Simulation summary

Formula, Case, Method, Remark, Ground-state Bader charge of Hf [e], Atoms-in-molecules (AIM) charge on Hf with the core vacancy present and its charge counted [e]
a-HfO2 with OH coverage of 6.7 nm⁻², "surface Hf atom (bonded to 6 O, and to N of the adsorbate; 3.2 Å below the adsorbate-free surface's top heavy atom) beside intact adsorbed imidazole, θ = 0.84 nm⁻²", r²SCAN on r²SCAN+rVV10 geometries, "one small patch, and a learned potential made the glass", 2.63, 2.77